Simulation summary

Task: estimate the RPBE//r2SCAN+rVV10 result for NH3 adsorbed on a full inhibitor layer of aniline (bound by aniline → C6H6N* + ½ H2; 2.0 per nm²) on bare W(110) (1.48 nm² cell) (remark: r2SCAN+rVV10 missed its lab check on layers' densities and losses; the reference surface relaxed to a lower form).
Answer: molecular adsorption energy (negative if bound) -0.07 eV

Task: estimate the r2SCAN+rVV10 result for RuO4 adsorbed on a full inhibitor layer of 2,2,6,6-tetramethyl-3,5-heptanedione (enol) (bound by Hthd + NH2* → C11H19O2* + NH3; 1.7 per nm²), less one molecule per cell, on a-Si3N4 with 4.3 NH2/nm² and 4.3 NH/nm² (cell footprint 1.16 nm²) (remark: not checked against measurements; one patch of a glass that a learned potential made; the reference layer relaxed to a lower form; the slab has a lower form).
Answer: molecular adsorption energy (negative if bound) -0.78 eV

Q: What does rev-vdW-DF2//r2SCAN+rVV10 give for bis(dimethylamino)dimethylsilane adsorbed on clean ruthenium (0001) surface (cell footprint 1.01 nm²) (remark: this method missed its lab check on desorption)?
A: The molecular adsorption energy (negative if bound) is -1.63 eV.

Task: estimate the ωB97M-V//r2SCAN+rVV10 result for H2O adsorbed on a full inhibitor layer of acetylacetone (enol) (bound by Hacac + OH* → C5H7O2* + H2O; 3.0 per nm²) on hydroxylated m-ZrO2(-111) slab carrying 4.5 bridging OH per nm² (cell footprint 1.33 nm²) (remark: r2SCAN+rVV10 missed its lab check on layers' densities and losses).
Answer: molecular adsorption energy (negative if bound) -0.85 eV

Task: estimate the rev-vdW-DF2//r2SCAN+rVV10 result for Mo(CO)6 adsorbed on a full inhibitor layer of 1,2,4-triazole (bound by triazole + OH* → C2H2N3* + H2O; 3.4 per nm²), less one molecule per cell, on amorphous SiO2 with 4.1 OH per nm² (1.45 nm² cell) (remark: not checked against measurements; one patch of a glass that a learned potential made; the slab has a lower form).
Answer: molecular adsorption energy (negative if bound) -0.56 eV

Task: estimate the r2SCAN+rVV10 result for bis(cyclopentadienyl)ruthenium adsorbed on a full inhibitor layer of trimethoxy(propyl)silane (bound by Si(nPr)(OMe)3 → SiC5H13O2* + CH3O*; 1.7 per nm²), less one molecule per cell, on bare TiN(100) slab (cell footprint 1.78 nm²) (remark: not checked against measurements).
Answer: molecular adsorption energy (negative if bound) -0.94 eV

Q: What does optB88-vdW//r2SCAN+rVV10 give for tricarbonyl(1,3-cyclohexadiene)ruthenium adsorbed on amorphous MoO3 with 4.1 OH per nm² (a model of molybdenum's native oxide) (1.46 nm² cell) (remark: not checked against measurements; an electron probably moves on adsorption; one patch of a glass that a learned potential made)?
A: The molecular adsorption energy (negative if bound) is -1.22 eV.

Task: estimate the rev-vdW-DF2//r2SCAN+rVV10 result for bis(dimethylamino)dimethylsilane adsorbed on bare Mo(110) (1.12 nm² cell) (remark: this method missed its lab check on desorption; crowded by its periodic images).
Answer: molecular adsorption energy (negative if bound) -1.55 eV

Q: What does ωB97M-V//r2SCAN+rVV10 give for bis(ethylcyclopentadienyl)ruthenium adsorbed on a full inhibitor layer of (dimethylamino)trimethylsilane (bound by SiMe3(NMe2) + H* → SiC3H9* + C2H7N; 3.9 per nm²), less one molecule per cell, on amorphous Ta2O5 with 4.7 OH per nm² (1.27 nm² cell) (remark: not checked against measurements; crowded by its periodic images; one patch of a glass that a learned potential made; the slab has a lower form)?
A: The molecular adsorption energy (negative if bound) is -0.81 eV.

Q: What does rev-vdW-DF2//r2SCAN+rVV10 give for H2 adsorbed on a full inhibitor layer of ethanethiol (bound by EtSH → C2H5S* + ½ H2; 6.1 per nm²) on clean copper (111) surface (cell footprint 1.48 nm²) (remark: r2SCAN+rVV10 missed its lab check on layers' densities and losses)?
A: The molecular adsorption energy (negative if bound) is -0.04 eV.

Task: estimate the rev-vdW-DF2//r2SCAN+rVV10 result for tricarbonyl(trimethylenemethane)ruthenium adsorbed on a full inhibitor layer of acetylacetone (enol) (bound by Hacac + OH* → C5H7O2* + H2O; 2.8 per nm²), less one molecule per cell, on Cu2O(100) with 5.6 bridging OH/nm² (model of native copper oxide) (cell footprint 1.43 nm²) (remark: not checked against measurements).
Answer: molecular adsorption energy (negative if bound) -0.52 eV

Task: estimate the rev-vdW-DF2//r2SCAN+rVV10 result for tetrakis(dimethylamido)hafnium adsorbed on a full inhibitor layer of acetylacetone (enol) (bound by Hacac → C5H7O2* + H*; 2.6 per nm²), less one molecule per cell, on pristine C54-TiSi2(001) (cell footprint 1.57 nm²) (remark: not checked against measurements; the slab has a lower form).
Answer: molecular adsorption energy (negative if bound) -2.07 eV

Task: estimate the optB88-vdW//r2SCAN+rVV10 result for MoF6 adsorbed on AlN(0001) with θ(NH2) = 0.75 and θ(NH3) = 0.25 per top-layer Al atom (cell footprint 1.00 nm²) (remark: not checked against measurements; includes a surface proton's move; the polar slab has an unscreened field).
Answer: molecular adsorption energy (negative if bound) -1.33 eV

Q: What does r2SCAN+rVV10 give for Mo(CO)6 adsorbed on a full inhibitor layer of methanesulfonic acid (bound by MeSO3H + OH* → CH3SO3* + H2O; 3.6 per nm²), less one molecule per cell, on a-Al2O3 (7.2 OH/nm²) (cell footprint 1.11 nm²) (remark: not checked against measurements; one patch of a glass that a learned potential made; the slab has a lower form)?
A: The molecular adsorption energy (negative if bound) is -0.75 eV.

Q: What does rev-vdW-DF2//r2SCAN+rVV10 give for tetrakis(dimethylamido)hafnium adsorbed on a-HfO2 (6.7 OH/nm²) (cell footprint 1.19 nm²) (remark: not checked against measurements; includes a rearrangement of the surface; one patch of a glass that a learned potential made)?
A: The molecular adsorption energy (negative if bound) is -1.68 eV.

Q: What does optB88-vdW//r2SCAN+rVV10 give for tetrakis(dimethylamido)hafnium adsorbed on a full inhibitor layer of (dimethylamino)trimethylsilane (bound by SiMe3(NMe2) + H* → SiC3H9* + C2H7N; 3.4 per nm²) on a-TiO2 (4.1 OH/nm²) (cell footprint 1.46 nm²) (remark: not checked against measurements; one patch of a glass that a learned potential made)?
A: The molecular adsorption energy (negative if bound) is -0.89 eV.

Task: estimate the HSE06-D3(BJ)//r2SCAN+rVV10 result for tricarbonyl(2,3-dimethylbutadiene)ruthenium adsorbed on Cl-terminated Si(100)-(2×1), one Cl per surface dimer atom (cell footprint 1.18 nm²) (remark: not checked against measurements).
Answer: molecular adsorption energy (negative if bound) -0.56 eV

Task: estimate the rev-vdW-DF2//r2SCAN+rVV10 result for H2 adsorbed on a full inhibitor layer of acetic acid (bound by AcOH + OH* → C2H3O2* + H2O; 5.7 per nm²) on OH-covered wurtzite CoO(0001) (5.7 bridging OH/nm²) as a model for the native oxide on Co (cell footprint 1.40 nm²) (remark: r2SCAN+rVV10 missed its lab check on layers' densities and losses; this method nearly closes the oxide's gap).
Answer: molecular adsorption energy (negative if bound) -0.08 eV